Calculated properties

An atomically thin sheet of As₂GePb was studied in rSCAN (remark: doubtful), where its electron affinity equals 3.91 eV.
Within DFT (PBE), an atomically thin sheet of HfSSe is found to have an electron affinity of 5.12 eV.
Within hybrid DFT (HSE06), an atomically thin sheet of S₂Zr (on the lattice of TiS2) is found to have an electron affinity of 5.48 eV.
A sheet of GeS (+2.4% uniaxial strain in its plane, at right angles to a shortest lattice vector) was studied in HSEsol, where its electron affinity equals 3.17 eV.
Within HSE03, a sheet of GeBi2Te4 (remark: doubtful) is found to have an electron affinity of 4.12 eV.
Within DFT-LDA, an atomically thin sheet of ordered GeS₀.₅Se₀.₅ (+1% uniaxial strain along a shortest lattice vector) is found to have an electron affinity of 3.54 eV.
An atomically thin sheet of Hf₄S₁₂SnTi was studied in SCAN, where its electron affinity equals 5.86 eV.
An atomically thin sheet of GaInSSe (-0.5% biaxial strain in its plane) was studied in DFT-LDA (remark: doubtful), where its electron affinity equals 4.43 eV.
An atomically thin sheet of BiI₆Sb (+2% uniaxial strain along a shortest lattice vector) was studied in hybrid DFT (HSE06), where its electron affinity equals 3.99 eV.
Within HSE06@PBE, a sheet of Ga4SeS3 (+1.6% uniaxial strain in its plane, at right angles to a shortest lattice vector) (remark: doubtful) is found to have an electron affinity of 3.62 eV.
A sheet of HfZrSeS3O2 (+2% biaxial strain in its plane) was studied in DFT (PBEsol) (remark: doubtful), where its electron affinity equals 4.22 eV.
Within hybrid DFT (HSE06), an atomically thin sheet of BiGeSbTe₄ (+1% biaxial strain in its plane) (remark: doubtful) is found to have an electron affinity of 4.49 eV.
Within DFT (r2SCAN), an atomically thin sheet of InTe is found to have an electron affinity of 3.78 eV.
Within HSE06@PBE, an atomically thin sheet of ordered W₀.₇₅Mo₀.₂₅S₂ (+2% uniaxial strain in its plane, at right angles to a shortest lattice vector) is found to have an electron affinity of 3.66 eV.
Within DFT (PBE), an atomically thin sheet of AlN₂P (+0.8% biaxial strain in its plane) is found to have an electron affinity of 4.45 eV.
An atomically thin sheet of SbSnTe₄Y was studied in PBEsol+SOC (remark: doubtful), where its electron affinity equals 5.52 eV.
Within DFT (PBE), an atomically thin sheet of GeSe (+0.75% uniaxial strain along a shortest lattice vector) is found to have an electron affinity of 3.43 eV.
An atomically thin sheet of Br₂Ni (-1% uniaxial strain in its plane, at right angles to a shortest lattice vector) was studied in DFT (PBEsol), where its electron affinity equals 5.15 eV.
A sheet of CdSnBr6 was studied in LDA+U, where its electron affinity equals 5.15 eV.
An atomically thin sheet of ordered MoS₁.₅Se₀.₅ (-0.5% biaxial strain in its plane) was studied in DFT-LDA (remark: doubtful), where its electron affinity equals 4.04 eV.
Within rSCAN, an atomically thin sheet of As₂Se₃ is found to have an electron affinity of 3.81 eV.
Within HSE06@PBE, an atomically thin sheet of Bi₂In₂S₂Se₃Te (remark: doubtful) is found to have an electron affinity of 4.53 eV.
An atomically thin sheet of ordered VSe₁.₅Te₀.₅ (+1.2% biaxial strain in its plane) was studied in DFT (PBE) (remark: doubtful), where its electron affinity equals 4.96 eV.
An atomically thin sheet of ordered GaTe₀.₅Se₀.₅ was studied in hybrid DFT (HSE06) (remark: doubtful), where its electron affinity equals 4.06 eV.